Simulation summary

Li2TeCl6 in P-31m | vdW-DF3-opt1 | hole mass (harmonic mean over directions) 2.859 m_e
Ag1 Pt2 Sn4 in R-3m, No. 166, Ga incorporated on the Sn sublattice (4-fold site), 1 out of 16 | r2SCAN-L (remark: doubtful: it includes the strain energy of another functional's geometry) | substitution energy -0.23 eV
stannite Cu2ZnGeSe4 in I-42m, No. 121, Sn incorporated on the Cu sublattice, 1 out of 8 | DFT (r2SCAN) | lattice constant a 5.655 Å | lattice constant c 11.45 Å | mean distance from the doped site to its 4 nearest neighbours 2.810 Å | change in volume per atom 5.174 %
Pd1 Ta1 in P4/nmm, No. 129, Ca incorporated on the Ta sublattice, 1 out of 16 | hybrid DFT (HSE06) | density of states within about 0.4 eV of the Fermi level 0.350 states/eV per atom
As1 Cu2 Ga6 P3 Te4 in Fmm2, No. 42 | hybrid DFT (HSE06) | density 5.286 g/cm³ | mean distance to the nearest neighbour 2.462 Å | lattice constant a 8.095 Å | lattice constant b 8.097 Å | lattice constant c 23.46 Å | mean distance from As to its 4 nearest neighbours 2.472 Å
Cd4Hg2S5Te in C222, neutral Cd vacancy, 24-atom cell, from the pure elements | vdW-DF-cx (remark: doubtful: it includes the strain energy of another functional's geometry) | formation energy 3.10 eV
Al7 Y3 Zn2 in C2/m, No. 12 | DFT (r2SCAN) | lattice constant a 9.565 Å | lattice constant b 5.521 Å | lattice constant c 9.149 Å
Mg1 S3 Y2(100) surface in I4/mmm, No. 139, 7.6 Å thick film | vdW-DF3-opt2 | calculated band gap 0.00 eV
Fe1 S2 Tl1(100) surface in C2/m, No. 12, 10.1 Å thick film | PBEsol+DMFT (remark: not the ground state) | largest lasting moment of a d shell in the paramagnet 0.797 μB | largest instantaneous moment of a d shell 1.970 μB | mass enhancement of the quasiparticles 1.843
ordered Mg0.2Zn0.8Zr in P4/mmm, No. 123 | PET-OMat-S (machine-learned potential) | lowest optical phonon at the zone centre (negative if imaginary) 59.08 cm⁻¹
Ta3 W13 in Amm2, No. 38 | DFT (r2SCAN) | lattice constant a 6.376 Å | lattice constant b 9.019 Å | lattice constant c 9.030 Å
S6 Sc5 Y1 in C2/m, No. 12, neutral N interstitial, relative to the pure elements, supercell of 36 atoms | vdW-DF3-opt1 (remark: doubtful: it includes the strain energy of another functional's geometry) | formation energy -0.22 eV
Ge1 La3 Pt3(010) surface in P-1, No. 2, 10.9 Å thick film | DFT (r2SCAN) | surface energy 0.78 J/m²
alpha-Ga2O3 in R-3c, (11-20) surface, 7.5 Å film | hybrid DFT (HSE06) | mean distance to the nearest neighbour 1.880 Å | distance between the film's outermost nuclei 6.948 Å | shortest distance between two atoms 1.800 Å
Ag3 Ca4 Rh1 in R-3m, No. 166, neutral Ca vacancy (next to 5 Ag, 6 Ca and 3 Rh), 32-atom simulation cell | hybrid DFT (HSE06) | density of states within about 0.4 eV of the Fermi level 0.362 states/eV per atom
ordered In0.6Ga0.4P(100) surface in I-4m2, No. 119, 4.0 Å thick film | DFT-LDA | ionization potential 5.51 eV
RbKBrI in P4/mmm, (110) surface, 10.4 Å film | DFT (r2SCAN) | surface energy 0.11 J/m²
ordered Hf1.5Zr0.5Rh in P4mm, No. 99, W incorporated on the Zr sublattice, 1 out of 4 | DFT (r2SCAN) | substitution energy 1.15 eV
Ag7AuGe2Sb in Cm | DFT (r2SCAN) | mean distance from Ge to its 12 nearest neighbours 2.936 Å
Ca2LaCu4Ga2 in C2/m, (110) surface, 7.8 Å film | HSE12 (remark: doubtful: it includes the strain energy of another functional's geometry) | surface energy 1.08 J/m²
Al1 Si1 Ta4 in I422, No. 97 | DFT-LDA | calculated band gap 0.00 eV
FrZnI3 in Cmc21, (010) surface, 14.7 Å film | hybrid DFT (HSE06) | electron affinity 2.41 eV
Ca1 Ga2 Ge1 Pd1(100) surface in I4mm, No. 107, 6.2 Å thick film | hybrid DFT (HSE06) | calculated band gap 0.00 eV
Ga2 Ge1 Te1(110) surface in I-42d, No. 122, 4.2 Å thick film | HISS | ionization potential 5.60 eV